c-CH2CH2CH2CHCH2CH2CHCH/Ir(100)
functional: rev-vdW-DF2
nearest surface Ir distance from adsorbate C: 2.14 Å
nearest surface Ir distance from adsorbate H: 1.91 Å
longest C-C bond length in the adsorbate: 1.53 Å
C–H bond distance in the adsorbate: 1.15 Å